Task: estimate the DFT-r2SCAN result for an O atom (bonded to 3 Ga; 2.35 Å from the defect) at interstitial H (charge -1; as a hydroxyl; nearest metals Ga at 2.6 Å, Ga at 2.7 Å, Ga at 2.8 Å, Ga at 2.9 Å and Ga at 3.0 Å) in a-In-Ga-O (cation ratio In:Ga = 1:5) (remark: not checked against measurements; a learned potential made the glass; metals trap two of the electrons, and in HSE06 such forms are almost never as stable as charge +1; includes a lasting rearrangement of the glass; without the cell's charged background, about 0.2 eV higher per unit of positive charge; with the core hole its sign may differ).
Answer: initial-state contribution to the O 1s binding energy shift from the average over O atoms in the defect-free film 0.98 eV and defect-induced initial-state shift in the O 1s binding energy of the same atom 0.31 eV